Simulation summary

ordered Mg0.125Zn0.875Se [#216], lithium on the zinc site (Li_Zn), atomically ordered alloy, substitution at the 4b Wyckoff site, 4 neighbouring Se atoms, average site–Se distance 2.47 Å by HSE06 (remark: not checked against measurements) -> lowest value of q among the stable charge states -1 e
Al7BN8 [#8], nickel interstitial (Ni_i), ordered phase of the alloy by HSE06 (remark: a lower state may be missing; a charge may not be stable; the carriers may be the host's own; a further charge may be stable; this method missed its lab check) -> lowest value of q among the stable charge states -2 e
zircon (ZrSiO4), manganese on the silicon site (Mn_Si) by HSE06 (remark: this method missed its lab check) -> lowest value of q among the stable charge states -2 e
ordered Ga0.125Al0.875N [#8], iridium on the gallium site (Ir_Ga), ordered phase of the alloy by HSE06 (remark: a charge may not be stable) -> lowest value of q among the stable charge states -3 e
2H-MoS2 [#194], nickel on the molybdenum site (Ni_Mo) by DD-RSH-CAM (remark: a charge may not be stable; a lower state may be missing; a further charge may be stable; this method missed its lab check) -> lowest value of q among the stable charge states -2 e
As2Se3 [C2/m], Bi on Se's site, on the 4i site with 3 As neighbours at a mean 2.58 Å by r2SCAN+rVV10 with HSE06 band edges (remark: this method missed its lab check) -> lowest value of q among the stable charge states -1 e
ordered AlSb0.125As0.875 [#216], carbon on the aluminum site (C_Al), ordered alloy, 16e site, first shell of 3 As and 1 Sb atoms, mean neighbour distance 2.49 Å by HSE06 (remark: a charge may not be stable; this method missed its lab check) -> lowest value of q among the stable charge states -1 e
ordered Ga0.875Al0.125As [#216], tungsten on the gallium site (W_Ga), chemically ordered alloy, 4a site, 4 As neighbors, mean bond length 2.46 Å by HSE06 (remark: a charge may not be stable) -> lowest value of q among the stable charge states -1 e